SiO2 on Si(001) (model 2), Si atom (bonded to 4 Si at 2.32 to 2.40 Å; 1.2 Å into the Si from the interface) in a stack / r²SCAN ΔSCF on HSE06 geometries (remark: atoms' shifts narrowly missed their lab check; one small model of the interface; the frozen core made Si's shifts 12% too large in test molecules) / core-level Si 2p binding-energy shift (relative to the mean line inside the Si): -0.10 eV
diamond cubic Si (Fd-3m), Pt on Si's site next to interstitial F, charge +1, atom: Si with 1 F at 1.63 Å and 3 Si at 2.33 Å, 1.6 Å from the defect / HSE06 ΔSCF on r²SCAN geometries (remark: such values missed their lab check; one k-point can split like atoms by about 0.3 eV; the frozen core may make Si's shifts 10 to 20% too large) / core-level Si 2p binding-energy shift (relative to the perfect crystal): 1.16 eV
nitrided SiO2 on the 4H-SiC{0001} faces, Si atom (bonded to 4 O at 1.59 to 1.65 Å; 3.4 Å from the defect's centre; 2.3 Å into the amorphous SiO2 from the interface at the C face (000-1) of 4H-SiC) at interstitial O (charge +1; spin moment 1 μB; 0.8 Å into the 4H-SiC from the interface at the C face (000-1) of 4H-SiC) in a stack / HSE06 ΔSCF (remark: atoms' shifts narrowly missed their lab check; one small model of the interface; the mean of any spin-split line; a lower structure may be missing; the frozen core made Si's shifts 12% too large in test molecules) / core-level Si 2p binding-energy shift (relative to the same atom without the defect): 0.90 eV